r2SCAN+rVV10 on rescaled rev-vdW-DF2 geometries predicts that Rh substituting for one Ti atom at a depth of 4.0 Å in Al-terminated Al3Ti(110) (remark: the same calculation in rev-vdW-DF2 missed its lab check on pure metals) has a formation energy of substitutional Rh on the Ti site (referenced to the elemental solids) of -0.48 eV.
RPBE at r2SCAN's lattice gives a Be–Li defect pair (Be(Ga)–Li(i)) in cubic gallium arsenide (charge 0, C3v symmetry, local vibrational mode: the 2nd highest of 4, 2-fold degenerate) (remark: may depend on the cell's size and k-points) a harmonic frequency of 446 cm⁻¹.